First-principles data

TiRuV4W2O20 [Pm]; DFT-PBE; energy relative to the composition-weighted average of RuV2WO10 and TiV2WO10 in their Pmn21 forms -1.597 meV/atom